{"formula": "Cd3ZnMg2O6", "sg": "Cm, monoclinic", "xc": "GGA-PBEsol", "remark": "doubtful", "harmonic average of the effective mass of holes over crystal directions [m_e]": 0.499}
{"formula": "cinnabar-type HgSe", "sg": "P3121, trigonal", "case": "(10-10) surface, 9.8 Å film", "lab value": "HgSe (F-43m): ionisation energy = 5.8 eV (photoelectric threshold)", "xc": "HSE06@PBE", "valence band maximum below the vacuum level [eV]": 6.38}
{"formula": "PbCd5SeS4Te", "sg": "Cm", "xc": "GGA-PBEsol", "avg. distance from Se to its 3 NNs [Å]": 2.622, "avg. distance from S to its 3 NNs [Å]": 2.567}
{"formula": "Ge5Si", "sg": "P-3m1", "xc": "r²SCAN", "theoretical maximum gap around the Fermi energy [eV]": 0.220, "theoretical ε(lowest unoccupied) − ε(highest occupied) [eV]": 0.220}
{"formula": "WMoSe2Te2", "sg": "P3m1", "case": "neutral W vacancy, 24-atom cell, from the pure elements", "xc": "DFT-LDA", "remark": "doubtful: it includes the strain energy of another functional's geometry", "ΔEf [eV]": 3.30}
{"formula": "Nb2TaN3", "sg": "P-6m2, hexagonal", "case": "antimony at the niobium position (SbNb), 1 in 8", "xc": "GGA-PBE", "ΔE_sub [eV]": 5.61}
{"formula": "RuTiBa2O6", "sg": "Fm-3m, cubic", "case": "zirconium at the titanium position (ZrTi), 1 in 4", "xc": "r²SCAN", "ΔE_sub [eV]": -0.78}
{"formula": "CSi3", "sg": "R3m, rhombohedral", "case": "(11-20) surface, 8.2 Å film", "xc": "GGA-PBE", "workfunction [eV]": 4.65}
{"formula": "MoW2Si6", "sg": "Immm, orthorhombic", "xc": "SevenNet-0 (machine-learned potential)", "remark": "without LO-TO splitting", "highest-frequency Γ mode without LO–TO splitting [cm⁻¹]": 348}
{"formula": "beta′-MoO3", "sg": "P21/c", "case": "N substituting for O (site 6 of 6), 1 in 24", "xc": "r²SCAN", "remark": "doubtful: the cells may differ in a second way, such as a distortion that only some of them made, so their differences needn't come from the stated change", "ΔE_sub [eV]": 4.75}
{"formula": "NbYO4", "sg": "P2/c, monoclinic", "xc": "DFT-LDA", "remark": "doubtful: it includes the strain energy of another functional's geometry", "ΔHf [eV/atom]": -3.64}
{"formula": "Y4SeSTe4", "sg": "Imm2, orthorhombic", "case": "(100) surface, 6.7 Å film", "xc": "DFT-LDA", "average nearest-neighbour interatomic distance [Å]": 2.775, "vertical distance between the film's topmost and bottommost nuclei [Å]": 4.657, "shortest interatomic distance d_min [Å]": 2.439}
{"formula": "WSSe", "sg": "P-3m1", "case": "sheet, 3 layers", "xc": "PBE+D3(BJ)", "remark": "doubtful", "valence band maximum below the vacuum level [eV]": 5.19}
{"formula": "Al8Mo3", "sg": "C2/m, monoclinic", "case": "neutral aluminum vacancy defect (VAl) (site 1 of 4), 33-atom cell, Al-rich", "xc": "GGA-PBEsol", "ΔEf [eV]": 2.51}
{"formula": "VTaCdO6", "sg": "Cm, monoclinic", "case": "(010) surface, 7.4 Å film", "xc": "GGA-PBEsol", "specific surface energy [J m⁻²]": 0.78}
{"formula": "Sn2Ge2SeS7", "case": "2D sheet", "xc": "LAK", "remark": "doubtful", "valence band maximum below the vacuum level [eV]": 6.85}
{"formula": "Ni2CoTiSi2", "sg": "Pmc21, orthorhombic", "case": "neutral cobalt vacancy defect (VCo), 24-atom cell, from the pure elements", "xc": "GGA-PBE", "remark": "doubtful: it includes the strain energy of another functional's geometry", "ΔEf [eV]": 1.33}
{"formula": "B2 ScMg", "case": "(110) surface, 7.6 Å film", "xc": "r²SCAN", "workfunction [eV]": 3.92}
{"formula": "Ga2InBaNaP4", "sg": "P-42m, tetragonal", "xc": "GGA-PBE", "ΔHf [eV/atom]": -0.18}
{"formula": "TaWS2Se2", "sg": "P3m1, trigonal", "case": "neutral tungsten-on-tantalum antisite (WTa), 24-atom cell, from the pure elements", "xc": "optB88-vdW", "remark": "doubtful: it includes the strain energy of another functional's geometry", "ΔEf [eV]": 0.68}
{"formula": "In2PAs", "sg": "R-3m, rhombohedral", "case": "(11-20) surface, 3.9 Å film", "xc": "DFT-LDA", "workfunction [eV]": 4.81}
{"formula": "PdPtSi2", "sg": "Pmc21, orthorhombic", "case": "neutral silicon-on-palladium antisite (SiPd), under -2% of biaxial strain in the (001) plane (on the ordered crystal's own axes), 32-atom cell, from the pure elements", "xc": "PET-MAD-S 1.6 (machine-learned potential)", "ΔEf [eV]": 2.70}
{"formula": "Ti3WC4", "sg": "R-3m, rhombohedral", "case": "(11-20) surface, 4.6 Å film", "xc": "PET-MAD-S 1.6 (machine-learned potential)", "specific surface energy [J m⁻²]": 3.78}
{"formula": "rutile-type IrO2", "case": "aluminum at the iridium position (AlIr), 1 in 8", "xc": "r²SCAN", "average DOS within approximately ±0.4 eV of the Fermi level [states/eV per atom]": 0.445}